Calculated properties

ordered Hf$_{0.5}$Zr$_{0.5}$O$_{2}$ (Pc, no. 7), F at the O position next to C at the O position, polar orthorhombic phase, Hf and Zr in alternate (001) planes, charge -2, spin 1/2, on the O site with 1 Hf and 2 Zr at a mean 2.11 Å and the O site with 2 Hf and 2 Zr at a mean 2.19 Å, about C1 symmetry, nucleus: C with 2 Zr at 2.09 to 2.15 Å and 2 Hf at 2.12 to 2.14 Å, part of the defect, 4.67 Å from the atom with the most spin by DD-PBE0 on HSE06 geometries → carbon-13 contact hyperfine coupling -0.07 MHz, anisotropic ¹³C HFC A$_{aniso}$ (A∥ = A$_{iso}$ + 2A_aniso) 0.14 MHz, spin-up minus spin-down electron count in the atom's Voronoi cell 0.000 electrons